DFT results

GGA-PBEsol gives Zr3Ta3In2 (space group I4mm) an atomic volume of 20 Å^3/atom.
GGA-PBEsol predicts that PtRh4 intermetallic (space group I4/m, tetragonal) has a frequency of the lowest Γ-point optical mode (negative values denote imaginary frequencies) of 157.2 cm-1.
LDA gives the iridium platinum palladium silicide IrPt2PdSi4 (space group Pm, monoclinic) (+1% (010) biaxial strain) a density of states N(E) averaged over approximately EF ± 0.2 eV of 0.221 states/eV per atom, a ΔE vs. the undeformed cell of 2.077 meV/atom and an average in-plane stress (σxx + σyy)/2 (tensile > 0) of 2.141 GPa.
r²SCAN gives Rh3Cu2Ag2 intermetallic (space group Cmcm, orthorhombic) a lattice constant a of 3.833 Å, a unit-cell edge length b of 27.56 Å, a length of lattice vector c of 3.771 Å, a ρ of 10.87 g/cm^3 and an average nearest-neighbor distance ⟨dNN⟩ of 2.660 Å.